Crystal	Symmetry	Method	Bulk modulus [GPa]
WCo₇	P-6m2	r2SCAN	231
BaPtIn	Pnma	r²SCAN+rVV10	62
Cu₂GeO₃	P6₃/m	r2SCAN	57
Li2MgHfO4	P2/c	r2SCAN	114